{"formula": "TaNiGe", "sg": "P4/nmm, tetragonal", "xc": "MACE-MPA-0 (machine-learned potential)", "lowest optical phonon at the zone centre (negative if imaginary) [cm⁻¹]": 77.47}
{"formula": "hcp Co", "case": "at a pressure of 20 GPa", "xc": "MEAM (force field)", "lowest optical phonon at the zone centre (negative if imaginary) [cm⁻¹]": 171.1}
{"formula": "TiMoAlC", "sg": "P-3m1, trigonal", "case": "at a pressure of 6 GPa", "xc": "GGA-PBEsol", "lowest optical phonon at the zone centre (negative if imaginary) [cm⁻¹]": 99.96}
{"formula": "SnSi7C8", "sg": "Cm, monoclinic", "xc": "MACE-MPA-0+D3(BJ) (machine-learned potential)", "lowest optical phonon at the zone centre (negative if imaginary) [cm⁻¹]": 128.4}
{"formula": "Ru2PS", "sg": "Pmm2, orthorhombic", "xc": "SevenNet-0 (machine-learned potential)", "remark": "doubtful: it relaxed to a cell whose proportions differ from the given one's by over 8%", "lowest optical phonon at the zone centre (negative if imaginary) [cm⁻¹]": 21.74}
{"formula": "LiAg3", "sg": "Pm-3m, cubic", "xc": "GGA-PBEsol", "lowest optical phonon at the zone centre (negative if imaginary) [cm⁻¹]": 112.8}
{"formula": "AlSb", "sg": "Pmmn, orthorhombic", "case": "-1.6% (100) biaxial strain", "xc": "SevenNet-0 (machine-learned potential)", "remark": "doubtful", "lowest optical phonon at the zone centre (negative if imaginary) [cm⁻¹]": 115.0}
{"formula": "Hf3SnO8", "sg": "Amm2, orthorhombic", "xc": "GGA-PBEsol", "lowest optical phonon at the zone centre (negative if imaginary) [cm⁻¹]": 17.75, "mean electronic relative permittivity": 5.156}
{"formula": "YScAlN3", "sg": "P3m1, trigonal", "case": "+1% (0001) biaxial strain", "xc": "MACE-MPA-0 (machine-learned potential)", "lowest optical phonon at the zone centre (negative if imaginary) [cm⁻¹]": 128.5}
{"formula": "GaAl3As4", "sg": "Amm2, orthorhombic", "case": "uniaxially strained by +1.5% along [100]", "xc": "GGA-PBEsol", "lowest optical phonon at the zone centre (negative if imaginary) [cm⁻¹]": 63.07}
{"formula": "antiperovskite Ca3SnO", "case": "uniaxially strained by +0.75% along [001]", "xc": "GGA-PBE", "lowest optical phonon at the zone centre (negative if imaginary) [cm⁻¹]": 99.27}
{"formula": "Si2GeO6", "sg": "C2, monoclinic", "case": "-0.8% (010) biaxial strain", "xc": "rigid-ion Morse (force field)", "lowest optical phonon at the zone centre (negative if imaginary) [cm⁻¹]": 143.7}
{"formula": "Cd4SSeTe2", "sg": "Pm, monoclinic", "case": "-3% (001) biaxial strain", "xc": "Stillinger-Weber (force field)", "lowest optical phonon at the zone centre (negative if imaginary) [cm⁻¹]": 59.42}
{"formula": "Al2AsSb", "sg": "P3m1, trigonal", "case": "-1% (0001) biaxial strain", "xc": "PET-OMat-S (machine-learned potential)", "lowest optical phonon at the zone centre (negative if imaginary) [cm⁻¹]": 34.36}
{"formula": "TiSiC2", "sg": "P3m1", "case": "-0.75% biaxial strain in the (0001) plane", "xc": "GGA-PBEsol", "lowest optical phonon at the zone centre (negative if imaginary) [cm⁻¹]": 194.9}
{"formula": "CoCu3", "sg": "Pmmm", "xc": "SevenNet-l3i5 (machine-learned potential)", "lowest optical phonon at the zone centre (negative if imaginary) [cm⁻¹]": 105.2}